{"formula": "PtS4Zr", "sg": "P2/m", "xc": "rev-vdW-DF2", "hole effective mass (harmonic mean over directions) [mₑ]": 0.513}
{"formula": "BCCuRu", "sg": "Amm2", "xc": "PET-OMat-S (machine-learned potential)", "remark": "without LO-TO splitting", "highest Γ-point phonon frequency [cm^-1]": 835}
{"formula": "NbW2Mo", "sg": "Pmmm", "xc": "RPBE", "average volume per atom [Å3/atom]": 16.7}
{"formula": "GeO8Si2Zr", "sg": "C2", "xc": "MACE-MPA-0 (machine-learned potential)", "G_VRH [GPa]": 16.79, "polycrystalline Young's modulus (Hill) [GPa]": 36.85, "Poisson's ratio (Voigt–Reuss–Hill average)": 0.097, "polycrystalline longitudinal elastic wave velocity v_l [km s⁻¹]": 3.666, "polycrystalline shear wave velocity [km s⁻¹]": 2.449, "Debye temperature (elastic) [K]": 308.7}